Calculations on monoclinic Co3PtSiGe3 [Pm, monoclinic] with GGA-PBE (remark: doubtful) yield an electronic density of states near the Fermi level (within about 0.2 eV) of 0.441 states/eV per atom.
With LDA, we obtain for tetragonal Ni-Cu-In compound Ni4CuIn5 [P4/m, tetragonal] an electronic density of states near the Fermi level (within about 0.2 eV) of 0.347 states/eV per atom.
With GGA-PBE, we obtain for trigonal zirconium molybdenum nitride ZrMoN2 [P-3m1, trigonal] (remark: doubtful) an electronic density of states near the Fermi level (within about 0.2 eV) of 0.334 states/eV per atom.
With PW91, we obtain for monoclinic Pt-Ir-Ag compound Pt2IrAg [C2/m, monoclinic] (lattice fixed to that of Ru2IrAg) an electronic density of states near the Fermi level (within about 0.2 eV) of 1.333 states/eV per atom and a mean magnitude of the group velocity on the Fermi surface of 2.753 10⁵ m/s.
Calculations on orthorhombic Ta-Ti-Al compound TaTi2Al6 [C222, orthorhombic] (external pressure of 5 GPa) with LAK yield an electronic density of states near the Fermi level (within about 0.2 eV) of 0.951 states/eV per atom.
With r2SCAN+rVV10, we obtain for hexagonal La-Pt-Ga compound LaPt3Ga2 [P6/mmm, hexagonal] (under biaxial strain of +1% in the (0001) plane) an electronic density of states near the Fermi level (within about 0.2 eV) of 0.329 states/eV per atom, an E(ε) − E(0) of 3.384 meV/atom and an average in-plane stress (σ_xx + σ_yy)/2 (tensile > 0) of 2.797 GPa.
Calculations on tetragonal Th-Sn compound Th2Sn [I4/mcm, tetragonal] with r²SCAN yield an electronic density of states near the Fermi level (within about 0.2 eV) of 0.679 states/eV per atom.
With PBE+D3(BJ), we obtain for rhombohedral AlBNSb [R3m, rhombohedral] an electronic density of states near the Fermi level (within about 0.2 eV) of 0.143 states/eV per atom, a G_Hill of 60.61 GPa, a Hill Young's modulus E_H of 154.2 GPa, a C11 of 214.0 GPa, a C12 of 63.99 GPa and a C13 of 49.77 GPa.
With GGA-PBEsol, we obtain for tetragonal lead titanium hafnium oxide PbTi2HfO6 [P4/mmm, tetragonal] an electronic density of states near the Fermi level (within about 0.2 eV) of 0.328 states/eV per atom.
With AM05, we obtain for monoclinic Ti2LaSbO6 [Cm, monoclinic] (external pressure of 4 GPa) an electronic density of states near the Fermi level (within about 0.2 eV) of 0.168 states/eV per atom.
Calculations on monoclinic vanadium platinum telluride VPtTe4 [P2/m, monoclinic] (external pressure of 8 GPa) with GGA-PBE yield an electronic density of states near the Fermi level (within about 0.2 eV) of 0.524 states/eV per atom, a spin polarization near the Fermi level of 42.72 % and a max. atomic spin moment m_s of 1.779 μB.
With GGA-PBE, we obtain for tetragonal lanthanum nickel germanide LaNi2Ge2 [I4/mmm, tetragonal] (+1% [001] uniaxial strain) an electronic density of states near the Fermi level (within about 0.2 eV) of 0.805 states/eV per atom.